DFT results

At the HSE06 level, Sc$_{2}$O$_{2}$Se in P-3m1 shows a calculated band gap of 2.1 eV.
According to PBEsol, LiHfNO in Pmmn has a calculated band gap of 1.9 eV.
According to PBEsol, calcium metavanadate in C2/m has a calculated band gap of 2.4 eV.
According to r²SCANh, zinc oxide (+2.4% biaxial strain parallel to (10-10)) has a calculated band gap of 2.0 eV. Experimentally, unstrained ZnO (wurtzite, P63mc) has a band gap of 3.37 eV.
At the PBEsol level, V$_{2}$Cu$_{3}$Ni$_{3}$ in Pmmm (+3.6% [010] uniaxial strain, lateral dimensions fixed) shows a calculated band gap of 0.0 eV.
At the HSE12s level, Cu2ZnSnS4 in Pmc21 shows a calculated band gap of 1.0 eV.
According to MN15, ZnNiO$_{2}$ in Pmmm has a calculated band gap of 5.5 eV.
At the HSE06+D3 level, SnSc$_{6}$Te$_{10}$ in R-3m (+3% biaxial strain parallel to (0001)) shows a calculated band gap of 0.8 eV.
At the SG4 level, Nb$_{8}$Sn$_{3}$AuC$_{4}$ in Imm2 (at 6 GPa) shows a calculated band gap of 0.0 eV.
At the HSE06 level, ordered PbMg$_{0.5}$Zn$_{0.5}$S$_{2}$ in Pmm2 shows a calculated band gap of 1.3 eV.
At the HSE06+D3(BJ) level, C7H5Br2NO2 in P-1 (at 1 GPa) shows a calculated band gap of 3.7 eV.
According to DD-r²SCANH, K2TeO2F4 in I4/m has a calculated band gap of 8.6 eV.